Calculated properties

According to r²SCAN, orthorhombic RbLa2InO5(211) [Pnma, No. 62] has a surface formation energy of 0.88 J m-2.

According to r²SCAN, an interstitial He atom in monoclinic Th7Co4Ge2Si7 [P21/m, No. 11] has a single-atom helium binding energy in the host of -1.19 eV, an excess volume of the cell with one added He atom over the pristine cell of 4.4 Å^3 and a net spin moment change of the simulation cell after inserting one helium atom of 0.08 μ_B.

According to r²SCAN, orthorhombic cobalt monophosphide has a ΔHf of -0.51 eV atom⁻¹. Experimentally, CoP (Pnma) has a formation enthalpy of -34 kcal/mol (298 K).

According to r2SCAN+rVV10, orthorhombic NaInTe2 [Ibam, No. 72] has a total magnetic moment per atom of 0.00 μ_B/atom.